First-principles data

At the rev-vdW-DF2 level, CHOH(ads) → COH(ads) + H(ads) on Si-terminated PtSi(011) (axes b < a < c) (remark: this method missed its lab check) shows a forward activation barrier from the adsorbed reactant of 1.51 eV. At the r²SCAN+rVV10//rev-vdW-DF2 level, the reaction Rh(CH2CHCH2)(CO)2* → Rh(CO)2* + CH2CHCH2* on Si-terminated MnP-type RhSi(011) (axes b < a < c) (remark: the same calculation in rev-vdW-DF2 missed its lab check) shows a forward activation barrier from the adsorbed reactant of 0.16 eV and a TS energy vs. gas-phase reactant of -2.99 eV. At the RPBE//rev-vdW-DF2 level, the decomposition of surface-bound COOH to surface-bound CO2 and hydrogen adatom on Ir(111) shows a forward activation barrier from the adsorbed reactant of 1.10 eV. At the rev-vdW-DF2 level, the surface dissociation step CHCCHCCH* + * → CHCCHCC* + H* on Al/Co-terminated CoAl(110) (remark: this method missed its lab check) shows a forward activation barrier from the adsorbed reactant of 0.84 eV. At the r²SCAN+rVV10//rev-vdW-DF2 level, CF3C(O)2CHC(CF3)O* dissociation into CHC(CF3)O* and CF3C(O)O* on Rh(111) (remark: the same calculation in rev-vdW-DF2 missed its lab check; the slab's lower magnetic state isn't used) shows a forward activation barrier from the adsorbed reactant of 0.49 eV. According to r²SCAN+rVV10//rev-vdW-DF2, the bond scission of adsorbed W(CH3)5 that gives W(CH3)4* and CH3* on Si-terminated WSi2(112) with the tetragonal crystal structure (remark: the same calculation in rev-vdW-DF2 missed its lab check; further bonds break past the saddle; the top lies below the separated reactants or products) has a forward activation barrier from the adsorbed reactant of -0.11 eV. At the RPBE//rev-vdW-DF2 level, fluorine transfer from adsorbed Ta(NH)F to the N-terminated ε-TaN(10-11) surface to form adsorbed Ta(NH) shows a forward activation barrier from the adsorbed reactant of 1.20 eV. At the RPBE//rev-vdW-DF2 level, the decomposition of surface-bound CH2CH2CH2C to surface-bound CHCH2CH2C and hydrogen adatom on Ru(0001) shows a forward activation barrier from the adsorbed reactant of 0.44 eV.